First-principles data

[r²SCAN with semicore states] a-InGaZnO₄ (low density, 4.75 g/cc), O atom (bonded to 2 Ga and 1 Zn at 1.83 to 2.02 Å), defect-free, quenched sample 3 (remark: such values missed their lab check; a learned potential made the glass): oxygen-17 quadrupolar coupling C_Q = 5.87 MHz